DFT results

SiO2 in P6222 by non-SCC DFTB (tight binding) → total energy with respect to the Imma structure -6.52 meV/atom
AlYSe3 in R-3c by revTPSS (remark: doubtful: it includes the strain energy of another functional's geometry) → total energy with respect to the Imma structure 12.28 meV/atom
cadmium stannate in Pbam by DFT-PBEsol (remark: doubtful: it includes the strain energy of another functional's geometry) → total energy with respect to the Imma structure -18.98 meV/atom
tetragonal SrZrO3 in I4/mcm by DFT-PBEsol → total energy with respect to the Imma structure 5.43 meV/atom
rhombohedral lanthanum aluminate in R-3c by SevenNet-l3i5+D3(BJ) (machine-learned potential) → total energy with respect to the Imma structure -0.04 meV/atom
sellaite (magnesium fluoride) by DFT (LDA) (remark: doubtful: it includes the strain energy of another functional's geometry) → total energy with respect to the Imma structure -229.1 meV/atom
barium stannate in Imma, starting from the orthorhombic Pnma phase by DFT-PBEsol → total energy with respect to the Imma structure 0.13 meV/atom
cadmium titanate in Pnma by PBE+U (remark: doubtful: it includes the strain energy of another functional's geometry) → total energy with respect to the Imma structure -8.57 meV/atom